MnAlGe in Pnma by DFT-r2SCAN -> avg. on-site spring constant k of Mn 113 N/m, avg. on-site spring constant k of Al 108 N/m, avg. on-site spring constant k of Ge 108 N/m
double perovskite Ca2FeOsO6 by r2SCAN+U -> avg. on-site spring constant k of Ca 125 N/m, avg. on-site spring constant k of Fe 202 N/m, avg. on-site spring constant k of Os 604 N/m, avg. on-site spring constant k of O 196 N/m
ZnBe2Te3 in Cc by DFT-r2SCAN -> avg. on-site spring constant k of Zn 94 N/m, avg. on-site spring constant k of Be 97 N/m, avg. on-site spring constant k of Te 136 N/m
V2CP MAX phase by DFT-r2SCAN -> avg. on-site spring constant k of V 244 N/m, avg. on-site spring constant k of C 262 N/m, avg. on-site spring constant k of P 218 N/m
Rb3SbS3 in P213 by r2SCAN+rVV10 -> avg. on-site spring constant k of Rb 32 N/m, avg. on-site spring constant k of Sb 183 N/m, avg. on-site spring constant k of S 83 N/m
tungsten(V) fluoride in C2/c by r2SCAN+U+rVV10 -> avg. on-site spring constant k of W 777 N/m, avg. on-site spring constant k of F 166 N/m
AgCuZnSiTe4 in I-4 by r2SCAN+rVV10 -> avg. on-site spring constant k of Ag 67 N/m, avg. on-site spring constant k of Cu 75 N/m, avg. on-site spring constant k of Zn 72 N/m, avg. on-site spring constant k of Si 165 N/m, avg. on-site spring constant k of Te 128 N/m
Sr3SnSe4 in Pmm2 by r2SCAN+rVV10 -> avg. on-site spring constant k of Sr 78 N/m, avg. on-site spring constant k of Sn 52 N/m, avg. on-site spring constant k of Se 70 N/m
caesium triiodide in Pnma by r2SCAN+rVV10 -> avg. on-site spring constant k of Cs 25 N/m, avg. on-site spring constant k of I 45 N/m
CuIn3P2Te2 in P-4m2 by r2SCAN+rVV10 -> avg. on-site spring constant k of Cu 74 N/m, avg. on-site spring constant k of In 131 N/m, avg. on-site spring constant k of P 155 N/m, avg. on-site spring constant k of Te 132 N/m
BaTh(PO4)2 in C2/c by DFT-r2SCAN -> avg. on-site spring constant k of Ba 60 N/m, avg. on-site spring constant k of Th 300 N/m, avg. on-site spring constant k of P 1007 N/m, avg. on-site spring constant k of O 321 N/m
Y2Ni2Ga in Immm by DFT-r2SCAN -> avg. on-site spring constant k of Y 91 N/m, avg. on-site spring constant k of Ni 72 N/m, avg. on-site spring constant k of Ga 97 N/m